Simulation summary

palladium (Pd) (space group Fm-3m), Pd-site Sn impurity at the edge dislocation (b = 1/2⟨110⟩), Burgers vector 1/2⟨110⟩, line along ⟨112⟩, glide plane (111), one defect per 9.5 Å of line
functional: PBEsol
distance between Sn and its closest neighboring atom in the bulk: 2.75 angstrom
Löwdin partial charge of Sn in bulk material: -0.17 e